First-principles data

Calculations on Nb on Hf's site next to interstitial O in monoclinic HfO2 in P21/c (in its lowest form at each charge) with DD-r2SCAN (remark: the supercell may bias an open shell's anisotropy; not checked against measurements) yield a biaxial strain coefficient of the formation energy ((001) plane, tensile strain positive) in charge state -2, Fermi energy at the valence-band maximum of 56 meV/% and a ∂E_form/∂ε for [100] uniaxial loading with free lateral relaxation, tensile strain positive, charge -2, Fermi energy at the VBM of -9 meV/%.